Simulation summary

Compound & Space group & Theory & Lowest ω_opt(Γ) (< 0 if imaginary) [cm^-1] \\
\hline
HfGeO4 & P-42_1m & MACE-MPA-0 (machine-learned potential) & 104.6 \\
Ta4Nb & I4/m & GGA-PBEsol & 107.4 \\
Au5Cu3 & P4/mmm & MACE-MPA-0 (machine-learned potential) & 32.61 \\
CsGaBiH & P3m1 & MACE-MPA-0 (machine-learned potential) & 52.61 \\
CaRhP & P2_13 & SevenNet-0 (machine-learned potential) & 42.24 \\
SrLa4Se5 & I4/mmm & GGA-PBEsol & 35.34 \\
Y2HfN3 & P-3m1 & SevenNet-l3i5 (machine-learned potential) & 92.89 \\
Sr2ZnGa2 & C2/m & MACE-MPA-0 (machine-learned potential) & 47.00 \\
SrAg2GeSi & I4mm & PET-OMat-S (machine-learned potential) & 78.87 \\
Fe5Ir & P4/mmm & GGA-PBEsol & 113.9 \\
MgRuCoSi & F-43m & PET-OMat-S (machine-learned potential) & 200.4 \\
Zr2Ge & P4/nmm & GGA-PBEsol & 107.5 \\